{"formula": "a shorted capacitor of polar (Pca21) Hf0.5Zr0.5O2 (001) between Ta-ended TaN(111) electrodes", "case": "8 cation planes thick, ordered alloy, rock-salt TaN strained to fit the film, abrupt single-domain model, polarization counted from cubic fluorite, with 1/2 O added and 1/2 H added for each outermost cation at its top interface, polarized away from the top interface", "xc": "spin-polarized r2SCAN+rVV10 on geometries relaxed without spin", "remark": "not checked against measurements; an electrode reconstructed; an electrode reconstructed in the reference capacitor; includes any change in the interface's reconstruction", "ΔE_OH relative to the stoichiometric interface, O2 and H2 references at 0 K, uncorrected [eV per OH added]": -5.62}
{"formula": "nickel disilicide (NiSi2)", "sg": "Fm-3m", "case": "Ir dissolved, rich limits set by the pure elements or spontaneous vacancies, ignoring other compounds", "xc": "PBEsol on r2SCAN geometries", "remark": "not checked against measurements", "Q_int (equilibrium, Ni-rich, from the most stable site) [eV]": 4.56, "Q_int (equilibrium, Si-rich, from the most stable site) [eV]": 5.26}
{"formula": "molybdenum mononitride (MoN)", "sg": "Pnma", "case": "Nb dissolved, rich limits set by the pure elements or spontaneous vacancies, ignoring other compounds", "xc": "r2SCAN", "remark": "not checked against measurements; the perfect host can distort, which makes this less sure; this route is in doubt", "Q_int (equilibrium, Mo-rich, from the most stable site) [eV]": 10.72, "Q_int (equilibrium, N-rich, from the most stable site) [eV]": 11.75}
{"formula": "Zr_Zn-doped MgZnO2 (Pmc21) at 12.5% site fraction, 2.6×10²¹ Zr/cm³", "case": "ordered alloy, periodic array of neutral dopants, at the undoped r2SCAN lattice, no spin-orbit coupling", "xc": "HSE06 on r2SCAN geometries", "remark": "not checked against measurements; the host is distorted throughout the cell; the conduction band edge is ill-defined", "doping-induced energy shift of the bottom level of the split CB edge manifold [eV]": -1.984, "spectral weight of the lowest level formed by splitting of the conduction band edge E_c [%]": 31, "ΔE_C on doping, 2nd-lowest sublevel of the split edge [eV]": 1.266, "spectral weight (split conduction band edge, 2nd-lowest level) [%]": 48}